First-principles data

Within PBEsol, indium-site tin (next to 1 P and 3 Sb) in In₂PSb [#160] (12.5% Sn doping) is found to have a near-Fermi-level density of states (DOS, window half-width ≈ 0.4 eV) of 0.173 states/eV per atom.